Simulation summary

Calculations on initially bare Si(100), with buckled dimers (p(2×2)), after adsorbing 6.8 HF per nm² (1.18 nm² cell) with r²SCAN+rVV10 (remark: a rebuilt layer, which a real surface needn't reach; from a provisional projection) yield a mean H-Si ICOHP for added H bonded to 1 Si of -6.16 eV and an avg. H-Si bond order from ICOBI, added H on 1 Si of 0.94.
Calculations on initially bare NiSi(010), in the setting Pnma, whose b is the shortest axis, after adsorbing 3.5 H per nm² (1.13 nm² cell) with r²SCAN+rVV10 (remark: from a provisional projection; the starting surface has a lower form) yield a mean H-Si ICOHP for added H bonded to 1 Si of -5.94 eV and an avg. H-Si bond order from ICOBI, added H on 1 Si of 0.87.